Simulation summary

| crystal | space group | functional | shear modulus [GPa] | Young's modulus [GPa] |
|---|---|---|---|---|
| kyawthuite (BiSbO4) | C2/c | r2SCAN meta-GGA | 64 | 159 |